DFT results

Ga substituting for Pb in PbRu2TiO6 in R3 (1 in 4) was studied in DFT-HSE06, where its density of states N(E) averaged over approximately E_F ± 0.4 eV equals 0.032 states/eV per atom, its DOS spin polarization near E_F equals -40.43 %, its total spin magnetic moment of the cell equals 7 Bohr magnetons and its maximum site-projected spin moment equals 0.730 Bohr magnetons.
Within DFT-PBEsol, neutral Va_Zn in ZnCd3STe3 in Amm2 (32-atom cell, chemical potentials of the pure elements) is found to have a formation enthalpy of 1.6 eV.